## AlNbO4 (space group Cmmm), (010) facet, 9.7 Å film
HSE06@PBE results
VBM depth below vacuum: 8.24 eV

## BiSb3Se2Te4 (space group Cm), sheet, 1 layer
HSE06 results
VBM depth below vacuum: 5.28 eV

## BiSbTeSe2, two-dimensional (2D) nanosheet
HSE06 results
remark: doubtful
VBM depth below vacuum: 5.68 eV

## GaAl2P3 (space group P3m1), (11-20) surface, 5.8 Å film
LDA results
VBM depth below vacuum: 5.74 eV

## SnGe2Te3 (space group Cm), (010) surface, 6.5 Å film
PBE results
VBM depth below vacuum: 4.81 eV

## Bi2Sb2Te3Se3, two-dimensional (2D) nanosheet
LAK results
VBM depth below vacuum: 5.36 eV

## Pb4S2SeTe (space group R3m), (11-20) facet, 8.8 Å film
PBE results
VBM depth below vacuum: 4.73 eV

## dreyerite (BiVO4), (110) facet, 7.7 Å film
PBEsol results
VBM depth below vacuum: 7.48 eV

## Rb2S3 (space group Cmc2_1), (100) facet, 7.6 Å film
PBE results
VBM depth below vacuum: 4.36 eV

## LiYS2 (space group R-3m), (11-20) facet, 7.7 Å film
PBEsol results
VBM depth below vacuum: 5.04 eV

## MgGeP2 (space group Pna2_1), (010) facet, 12.2 Å film
r2SCAN results
VBM depth below vacuum: 5.69 eV

## LiCuBr2 (space group Pmn21), (100) surface, 8.0 Å film
HSEsol results
VBM depth below vacuum: 6.41 eV

## CdZn2SSe2 (space group P3m1), (11-20) facet, 10.1 Å film
HSE06 results
VBM depth below vacuum: 6.40 eV

## YTaO4 (space group P2_1), (100) facet, 10.3 Å film
HSE06@PBE results
VBM depth below vacuum: 7.94 eV

## rhombohedral Bi2Te3 (space group R-3m), two-dimensional (2D) nanosheet, 1 layer
HSE06@PBE results
VBM depth below vacuum: 5.65 eV
observed: Bi2Te3 (R-3m): ionisation energy = 5.3 eV (photoemission threshold)

## beta-Si3N4, (0001) facet, 4.4 Å film
HSE06 results
VBM depth below vacuum: 6.63 eV

## TiO2 (space group P3_121), (10-11) facet, 7.8 Å film
LDA+U results
VBM depth below vacuum: 8.06 eV
observed: TiO2 (phase not stated): ionisation energy = 7.3 eV

## hexagonal-diamond Ge (space group P6_3/mmc), (11-20) facet, 8.1 Å film, hydrogen-capped
PBE results
VBM depth below vacuum: 4.67 eV

## AlAs, (110) facet, 12.2 Å film
PBEsol results
VBM depth below vacuum: 5.38 eV
observed: AlAs (F-43m): ionisation energy = 6 eV

## ordered PbS0.8Se0.2 (space group C2/m), (100) facet, 12.3 Å film
revTPSS results
VBM depth below vacuum: 4.83 eV

## CdSnO3, (0001)-oriented film, about 15 Å thick (on the ordered crystal's own axes)
LDA results
VBM depth below vacuum: 6.65 eV

## Sb2Se2Te, neutral missing Se atom (6-fold site) in a sheet, under -1.5% of biaxial strain in its plane, 35-atom cell
PBE results
remark: doubtful
VBM depth below vacuum: 4.84 eV

## MoSTe (space group R3m), sheet, 2 layers
HSE06@PBE results
remark: doubtful
VBM depth below vacuum: 3.56 eV

## chalcopyrite AgGaS2 (space group I-42d), (110) facet, 6.0 Å film
PBE results
VBM depth below vacuum: 6.00 eV

## orthorhombic Bi2Se3 (space group Pnma), (001) facet, 11.4 Å film
vdW-DF2 results
VBM depth below vacuum: 5.69 eV

## MoSeTe (space group P6_3mc), two-dimensional (2D) nanosheet, 1 layer
LDA results
remark: doubtful
VBM depth below vacuum: 5.61 eV

## CdSe2O5 (space group C2/c), (001) facet, 5.2 Å film
PBEsol+D3 results
VBM depth below vacuum: 6.54 eV

## ZnTlGaO4 (space group R3m), (11-20) facet, 8.5 Å film
PBEsol results
VBM depth below vacuum: 5.94 eV

## InTaS2Se2 (space group Pm), two-dimensional (2D) nanosheet, 1 layer
LDA results
remark: doubtful
VBM depth below vacuum: 5.80 eV

## CrSiTe3, Fe at the Cr position in a sheet, 1 in 6
HSEsol results
VBM depth below vacuum: 5.42 eV

## Ga3AlPAs3 (space group R3m), (11-20) facet, 9.9 Å film
PBEsol results
VBM depth below vacuum: 5.12 eV

## Si, (110) facet, 5.8 Å film, hydrogen-capped
SCAN results
VBM depth below vacuum: 5.10 eV